Calculated properties

* HfO2 [Pca21], In on Hf's site, charge 0, spin 1/2, about C1 symmetry, nucleus: O with 1 In at 2.07 Å and 2 Hf at 2.08 to 2.14 Å, 2.91 Å from the atom with the most spin: PBEsol on HSE06 geometries (remark: a lower, rearranged state exists; the electron may be partly the host's own) ¹⁷O isotropic hyperfine coupling constant -3.33 MHz, A_dip(¹⁷O) (A∥ = A_iso + 2A_dip) -6.85 MHz, ¹⁷O CQ -3.24 MHz, net spin within the atom's Voronoi cell 0.042 electrons